{"compound": "RhPtZn6", "space_group": "Pmm2", "method": "r²SCAN", "mean Bader charge (Rh) [e]": -0.79, "mean Bader charge (Pt) [e]": -1.11, "mean Bader charge (Zn) [e]": 0.32}